DFT results

Q: What does r2SCAN give for the (110) surface of LaCu2SnSb in P4/nmm (6.6 Å film)?
A: The mean distance to the nearest neighbour is 2.717 Å, the distance between the film's outermost nuclei is 5.047 Å and the shortest distance between two atoms is 2.548 Å.

Q: What does r2SCAN give for the (1 1 0) GaCoTaLi surface in F4̄3m (10.3 Å film)?
A: The mean distance to the nearest neighbour is 2.462 Å, the distance between the film's outermost nuclei is 10.92 Å and the shortest distance between two atoms is 2.349 Å.

Task: estimate the r2SCAN result for the (0 0 1) In₆Ir₄Sr surface in I4̄2m (15.0 Å film).
Answer: mean distance to the nearest neighbour 2.705 Å, distance between the film's outermost nuclei 14.01 Å and shortest distance between two atoms 2.587 Å

Task: estimate the r2SCAN result for the (1 0 0) In₂AuBaGe surface in I4mm (7.0 Å film).
Answer: mean distance to the nearest neighbour 2.874 Å, distance between the film's outermost nuclei 5.328 Å and shortest distance between two atoms 2.583 Å

Task: estimate the r2SCAN result for the (0 0 1) Ni₇Zr₂ surface in C2/m (6.0 Å film).
Answer: mean distance to the nearest neighbour 2.455 Å, distance between the film's outermost nuclei 4.013 Å and shortest distance between two atoms 2.325 Å

Q: What does r2SCAN give for the (1 0 0) RhIrGe₄ surface in I4₁/amd (8.3 Å film)?
A: The mean distance to the nearest neighbour is 2.501 Å, the distance between the film's outermost nuclei is 6.303 Å and the shortest distance between two atoms is 2.479 Å.

Task: estimate the HSE06 result for the (1 1 0) FeNaFr₂Cl₆ surface in Fm3̄m (7.3 Å film).
Answer: mean distance to the nearest neighbour 2.666 Å, distance between the film's outermost nuclei 6.908 Å and shortest distance between two atoms 2.262 Å

Q: What does PBEsol give for a (010)-oriented film of Mo₂WTa (about 9 Å thick (on the ordered crystal's own axes), with Ti for the outermost Mo)?
A: The mean distance to the nearest neighbour is 2.682 Å, the height between the outermost atoms is 6.731 Å and the distance from a replaced site to the nearest atom of the rest of the film is 2.660 Å.

Task: estimate the PBEsol result for a (100) film of BaMnFeP2 (about 8 Å thick, with V for the outermost Mn).
Answer: mean distance to the nearest neighbour 2.411 Å, height between the outermost atoms 6.079 Å and distance from a replaced site to the nearest atom of the rest of the film 2.271 Å

Q: What does PBEsol give for the (1 0 0) SnMgNa₂Se₄ surface in I4̄ (6.9 Å film)?
A: The mean distance to the nearest neighbour is 2.629 Å, the distance between the film's outermost nuclei is 6.325 Å and the shortest distance between two atoms is 2.465 Å.

Task: estimate the r2SCAN result for the (0001) surface of Ru in R-3m (10.7 Å film).
Answer: mean distance to the nearest neighbour 2.581 Å, distance between the film's outermost nuclei 8.403 Å and shortest distance between two atoms 2.557 Å

Q: What does r2SCAN give for the (100) surface of Fe2PdAl2B2 in Cmmm (5.8 Å film)?
A: The mean distance to the nearest neighbour is 2.099 Å, the distance between the film's outermost nuclei is 4.619 Å and the shortest distance between two atoms is 1.733 Å.

Q: What does r2SCAN+rVV10 give for a 2D slab of Mn₃VTe₈ in R3̄m (2 layers)?
A: The mean distance to the nearest neighbour is 2.700 Å, the height between the outermost atoms is 9.718 Å and the mean spacing of the layers is 6.525 Å.

Task: estimate the PBEsol result for a (100) film of Hf4Ru3Ir (about 11 Å thick ({110} on the underlying cubic axes), with Pt for the outermost Ru).
Answer: mean distance to the nearest neighbour 2.738 Å, height between the outermost atoms 9.278 Å and distance from a replaced site to the nearest atom of the rest of the film 2.700 Å

Task: estimate the r2SCAN result for the (1 0 0) BiAgSTe surface in P4/nmm (4.7 Å film).
Answer: mean distance to the nearest neighbour 2.633 Å, distance between the film's outermost nuclei 3.009 Å and shortest distance between two atoms 2.511 Å

Task: estimate the r2SCAN+D3(BJ) result for a 2D slab of Ni₃RhSe₈ in P3̄m1 (1 layer).
Answer: mean distance to the nearest neighbour 2.383 Å, height between the outermost atoms 2.651 Å and lattice constant a 6.955 Å